Calculated properties

At the rVV10 level, a sheet of ReSTe in P-1 (3 layers) shows an E_vac − E_CBM of 4.3 eV.
According to hybrid DFT (HSE06), the (100) surface of orthorhombic LaYO3 in Pnma (6.0 Å film) has an average nearest-neighbor distance ⟨dNN⟩ of 2.183 Å, a slab thickness d between the centres of the outermost atoms of 4.733 Å and a shortest nearest-neighbor distance of 2.122 Å.
At the DFT (r2SCAN) level, a (100)-oriented orthorhombic Cu2GeSeTe2 surface in Imm2, No. 44 (8.5 Å thick layer) (remark: doubtful) shows an electronic DOS in a window of about ±0.2 eV centered on the Fermi energy of 0.291 states/eV per atom.
At the hybrid DFT (HSE06) level, a (110)-oriented tetragonal CaY2Au3 surface in P4/mmm, No. 123 (10.1 Å thick layer) (remark: doubtful: it includes the strain energy of another functional's geometry) shows a surface formation energy of 0.9 J/m2.
At the HSE12s level, SrMgSi in Pnma shows a calculated lowest direct bandgap of 0.354 eV.
According to r2SCAN-L, a (101)-oriented tetragonal MoPt3Cu2 surface in P4/mmm, No. 123 (10.7 Å thick layer) (remark: doubtful: it includes the strain energy of another functional's geometry) has a surface formation energy of 1.9 J/m2.
According to sX-LDA, a (10-10)-oriented rhombohedral ordered Sc0.5Ga0.5N surface in R-3m, No. 166 (5.4 Å thick layer) has a calculated lowest direct bandgap of 1.479 eV.
At the hybrid DFT (HSE06) level, a (100)-oriented tetragonal ZrNi2Al5 surface in I4/mmm, No. 139 (4.0 Å thick layer) shows a work function φ of 4.3 eV.
At the DFT (r2SCAN) level, a bismuth dopant on a tin site (site 1 of 3) in monoclinic Sn5HgSe6 in C2/m, No. 12 (1 out of 15) shows an electronic DOS in a window of about ±0.4 eV centered on the Fermi energy of 0.253 states/eV per atom.
At the mBEEF level, trigonal Ru2RhAl3 in P-3m1, No. 164 (remark: doubtful: it includes the strain energy of another functional's geometry) shows an enthalpy of formation of -1.0 eV/atom.
According to DFT (r2SCAN), a manganese dopant on a chromium site in trigonal NaCrSe2 in P-3m1, No. 164 (1 out of 9) has a net spin magnetisation per cell of 28 Bohr magnetons and a largest on-site spin moment of 4.104 Bohr magnetons.
At the SevenNet-0 (machine-learned potential) level, Ge substituting for In (next to 4 As) in In3Ga4P3As4 in R3m (1 in 9) shows a ΔE_sub of 0.3 eV.